DFT results

reaction Al(CH₃)₃* → Al(CH₃)₂* + CH₃* on the Al/Rh termination of RhAl(110) precovered by CH₂CHCH₂ at 3.0 per nm², supercell area of 1.01 nm² by r²SCAN+rVV10//rev-vdW-DF2 (remark: the same calculation in rev-vdW-DF2 missed its lab check on clean surfaces' barriers; the barrier may be too high, as the path starts above the reactants' lowest state; the saddle has no imaginary mode on a rigid slab; the layer rearranges into a higher form than its reference, and a lower one may exist; the clean surface's value is doubtful) -> energy of the transition state less that on the clean surface, both relative to the gas 1.16 eV
reaction SiH3CH3* → CH3* + SiH3* on Ru/Si-terminated CsCl-type RuSi(110) precovered with 13.4 O per nm², supercell area of 0.97 nm² by RPBE//rev-vdW-DF2 (remark: the layer has a lower arrangement that the search missed; the surface itself rearranges; counts from the reactant's rearranged layer; the top may be too high, as its layer is in a higher form than the reactant's; may include a further rebuilding of the surface; it binds differently on the clean surface) -> energy of the transition state less that on the clean surface, both relative to the gas 4.23 eV
Al(C₂H₅)₃* → Al(C₂H₅)₂* + C₂H₅* on the (001) face of θ-CuAl₂, Al-terminated, with 2.2 hfac nm⁻² preadsorbed, 1.83 nm² cell, hfac: hexafluoroacetylacetonate by RPBE//rev-vdW-DF2 (remark: the barrier may be too high, as the path starts above the reactants' lowest state; the surface itself rearranges; counts from the reactant's rearranged layer; the top may be too high, as its layer is in a higher form than the reactant's; the search may have missed a lower arrangement of the layer; only an estimate, as no saddle converged; it binds differently on the clean surface; the clean surface's cell may differ in width) -> energy of the transition state less that on the clean surface, both relative to the gas 0.64 eV
the reaction Ir(MeCp)(cod)* → Ir(cyclo[CCH2CH2CHCHCH2CH2CH])(MeCp)* + H* on Ir(211) precovered with 7.7 O per nm², 1.82 nm² cell, cod: 1,5-cyclooctadiene by RPBE//rev-vdW-DF2 (remark: it binds differently on the clean surface) -> energy of the transition state less that on the clean surface, both relative to the gas 5.29 eV
cleavage of adsorbed Rh(CH₂CHCH₂)(CO) to adsorbed Rh(CH₂CHCH₂) plus adsorbed CO on Si-terminated MnP-type RhSi(011) (b < a < c) precovered to 15.2 Si per nm², supercell area of 1.58 nm² by optB88-vdW//rev-vdW-DF2 (remark: the same calculation in rev-vdW-DF2 missed its lab check on clean surfaces' barriers; the surface itself rearranges; the clean surface's value is doubtful) -> energy of the transition state less that on the clean surface, both relative to the gas -0.64 eV
SiH₂I₂* → SiH₂I* + I* step on Si-terminated NbSi₂(101̄2) at a CH₃O precoverage of 7.8 nm⁻², supercell area of 1.53 nm² by rev-vdW-DF2 (remark: this method missed its lab check on clean surfaces' barriers; the saddle has no imaginary mode on a rigid slab; the surface itself rearranges; the layer rearranges into a higher form than its reference, and a lower one may exist; it binds differently on the clean surface) -> energy of the transition state less that on the clean surface, both relative to the gas 4.02 eV
the reaction TiCpCl3* → Ti(cyclo[CCHCHCHCH])Cl3* + H* on Al-terminated Al3Ti(110) precovered with 5.0 C2H5 per nm², 1.4 nm² cell by rev-vdW-DF2 (remark: this method missed its lab check on clean surfaces' barriers; the layer rearranges into a higher form than its reference, and a lower one may exist; it binds differently on the clean surface) -> energy of the transition state less that on the clean surface, both relative to the gas 1.84 eV
Si₂Cl₆ decomposition (Si₂Cl₆* → 2 SiCl₃*) on Ni/Si-terminated NiSi(111) predosed with 1.7 CH₂CHCH₂ per nm², supercell area of 1.16 nm² by r²SCAN+rVV10//rev-vdW-DF2 (remark: the same calculation in rev-vdW-DF2 missed its lab check on clean surfaces' barriers; the layer rearranges into a higher form than its reference, and a lower one may exist; DFT didn't follow the whole path; the clean surface's value is doubtful; it binds differently on the clean surface) -> energy of the transition state less that on the clean surface, both relative to the gas 0.53 eV
H* elimination from adsorbed Ni(iPr-amd)2 to give Ni(CH₃CH(CH₂)NC(CH₃)NCH(CH₃)CH₃)(iPr-amd)* on Al/Ni-terminated NiAl(110) precovered with 4.9 C₂H₅/nm², 1.64 nm² cell, iPr-amd: N,N'-diisopropylacetamidinate by RPBE//rev-vdW-DF2 (remark: the barrier may be too high, as the path starts above the reactants' lowest state; the clean surface was searched harder than the layer; it binds differently on the clean surface) -> energy of the transition state less that on the clean surface, both relative to the gas 1.84 eV
Si₃H₈* → SiH₃SiH₂SiH₂* + H* on Si-terminated PtSi(011) (b < a < c) with 6.3 Cl nm⁻² preadsorbed, supercell area of 1.58 nm² by optB88-vdW//rev-vdW-DF2 (remark: the same calculation in rev-vdW-DF2 missed its lab check on clean surfaces' barriers; the surface itself rearranges; it binds differently on the clean surface) -> energy of the transition state less that on the clean surface, both relative to the gas 0.62 eV
reaction Rh(acac)(CO)2* → Rh(CH3C(O)CHC(CH2)O)(CO)2* + H* on Rh(211) precovered with 1.7 acac per nm², 1.78 nm² cell, acac: acetylacetonate by RPBE//rev-vdW-DF2 (remark: it binds differently on the clean surface) -> energy of the transition state less that on the clean surface, both relative to the gas 2.16 eV
CH₃CH(CH₃)OH* → CH₃CH(CH₂)OH* + H* on Mo(110) already carrying 2.7 × 10¹⁴ CH₂CHCH₂/cm², supercell area of 1.12 nm² by RPBE//rev-vdW-DF2 -> energy of the transition state less that on the clean surface, both relative to the gas 0.64 eV
the reaction SiHCl3* → SiHCl2* + Cl* on Si-terminated tetragonal MoSi2(112) precovered with 5.6 I per nm², 1.24 nm² cell by r²SCAN+rVV10//rev-vdW-DF2 (remark: the same calculation in rev-vdW-DF2 missed its lab check on clean surfaces' barriers; the barrier may be too high, as the path starts above the reactants' lowest state; the surface itself rearranges; the layer rearranges into a higher form than its reference, and a lower one may exist; the search may have missed a lower arrangement of the layer; it binds differently on the clean surface) -> energy of the transition state less that on the clean surface, both relative to the gas 1.27 eV
reaction Ru(PhEt)(chd)* → Ru(chd)* + PhEt* on Ru(10-15) precovered with 5.9 NH per nm², 1.69 nm² cell, PhEt: ethylbenzene, chd: 1,3-cyclohexadiene by optB88-vdW//rev-vdW-DF2 (remark: the same calculation in rev-vdW-DF2 missed its lab check on clean surfaces' barriers; the layer rearranges into a higher form than its reference, and a lower one may exist; the search may have missed a lower arrangement of the layer; the clean surface's value is doubtful) -> energy of the transition state less that on the clean surface, both relative to the gas 2.81 eV
adsorbed Si₂H₆ reacting with adsorbed Cl to give adsorbed SiH₃SiH₂ plus adsorbed HCl on the Si-terminated (101̄2) surface of TaSi₂ precovered with 9.2 Cl per nm², supercell area of 1.53 nm² by rev-vdW-DF2 (remark: this method missed its lab check on clean surfaces' barriers; the layer has a lower arrangement that the search missed; the barrier may be too high, as the path starts above the reactants' lowest state; the surface itself rearranges; may include a further rebuilding of the surface; the layer is metastable; the clean surface was searched harder than the layer; it binds differently on the clean surface) -> energy of the transition state less that on the clean surface, both relative to the gas 2.94 eV
reaction Ni(CH2CHCH2)(Cp)* → Ni(CH2CHCH)(Cp)* + H* on Ni-terminated δ-Ni2Si(100) (axes b < a < c) precovered with 22.9 Ni per nm², supercell area of 1.05 nm² by RPBE//rev-vdW-DF2 (remark: the barrier may be too high, as the path starts above the reactants' lowest state; the program warned about an electronic state; it binds differently on the clean surface) -> energy of the transition state less that on the clean surface, both relative to the gas -0.33 eV